| formula | system | method | remark | result |
|---|---|---|---|---|
| C on N's site near the interface of pseudomorphic Al0.25Ga0.75N on GaN(0001) | 4.2 Å into the GaN from interface 1, the Ga face, (0001), of GaN against Al0.25Ga0.75N | DFT-r2SCAN | one site in one model; the same calculation in HSE06 missed its lab check | energy of the 0/-1 transition level relative to the valence-band edge of GaN 0.41 eV |
| F_N near the interface of the Si₃N₄-capped polar faces of GaN | 1.2 Å into the GaN from interface 1, the Ga face, (0001), of GaN against Si3N4 | DFT-HSE06 | one site in one model; a metastable level; this method missed its lab check | energy of the +2/+1 transition level relative to the valence-band edge of GaN 2.93 eV; energy of the +1/0 transition level relative to the valence-band edge of GaN 2.31 eV |
| V_O–H complex near the SiO₂/polar GaN interface | 1.4 Å into the amorphous SiO2 from interface 2, the N face, (000-1), of GaN against SiO2 | TASK | one site in one model; a metastable level in HSE06; the passivant doesn't stay bonded at the defect; a nearby site is lower; a lower state of another sort isn't counted; includes a wider rearrangement of the stack; the same calculation in HSE06 missed its lab check | energy of the +3/+2 transition level relative to the valence-band edge of GaN 2.11 eV |